Computed values

With r2SCAN+rVV10, we obtain for trigonal B4As3S4 (P-3) a crystal density of 3.41 g/cm³, an energy above the convex hull of competing phases of 12 meV atom⁻¹ and a cohesive energy per atom of 4.59 eV atom⁻¹.

With GLLB-SC, we obtain for rock-salt SrSe (Fm-3m) a calculated difference between the direct and fundamental band gaps (GLLB-SC) of 0.53 eV.

Calculations on tetragonal Zr2O3 (P-4m2) (compare: mixture) with RPBE yield a RPBE equilibrium volume of 11.65 Å^3/atom and a ΔEf (RPBE) of -2.866 eV atom⁻¹.

With DFT-r2SCAN, we obtain for triclinic Zn2AsO5H (P-1) a K0 of 68 GPa.

Calculations on orthorhombic La5B4N9 (Pbcm) with DFT-r2SCAN yield a shear modulus of 68 GPa and an elastic modulus (E) of 173 GPa.

With DFT-HSE06, we obtain for CaBe3O4 (P-62c) a calculated lowest direct bandgap of 5.47 eV.

Calculations on the (100) surface of SnGe4Si3 (P-43m) with DFT-r2SCAN yield a γ_surf of 1.12 J m-2.

With DFT-r2SCAN, we obtain for WO3 (P6mm) a net magnetic moment μ of 0.00 μ_B/atom.